Computed values

Within SevenNet-0 (machine-learned potential), a Pb-for-Sn substitution (Pb<sub>Sn</sub>) in Ti<sub>3</sub>Sn (Pm-3m) (1 out of 8) is found to have a ΔE<sub>sub</sub> of 0.92 eV.
Within r2SCAN+SOC, a Te-for-S substitution (Te<sub>S</sub>) in kesterite-type CZTS (1 out of 16) (remark: doubtful: it includes the strain energy of another functional's geometry) is found to have a ΔE<sub>sub</sub> of 1.06 eV.
A Ge-for-Si substitution (Ge<sub>Si</sub>) in YPt<sub>2</sub>Si (Pnma) (1 out of 8) was studied in GGA-PBEsol, where its ΔE<sub>sub</sub> equals 0.59 eV.
An Ag-for-Bi substitution (Ag<sub>Bi</sub>) in Bi<sub>2</sub>O<sub>2</sub>Se (bismuth oxyselenide) (I4/mmm) (1 out of 10) was studied in GGA-PBEsol, where its ΔE<sub>sub</sub> equals 2.77 eV.
Within r2SCAN meta-GGA, Ge substituting for C in HfZrCS (P-6m2) (1 in 8) is found to have a ΔE<sub>sub</sub> of 2.73 eV.
Within r2SCAN+D3(BJ)-ATM, an Ag-for-Sr substitution (Ag<sub>Sr</sub>) (site 2 of 2) in α-strontium metasilicate (1 out of 6) (remark: doubtful: it includes the strain energy of another functional's geometry) is found to have a ΔE<sub>sub</sub> of 8.50 eV.
Within rVV10, Pt substituting for Si in InSiTe3 (P-31m) (1 in 6) (remark: doubtful) is found to have a ΔE<sub>sub</sub> of 0.43 eV.
A Lu-for-Sr substitution (Lu<sub>Sr</sub>) in melilite-type strontium magnesium disilicate (1 out of 8) was studied in r2SCAN+rVV10 (remark: doubtful), where its ΔE<sub>sub</sub> equals 2.14 eV.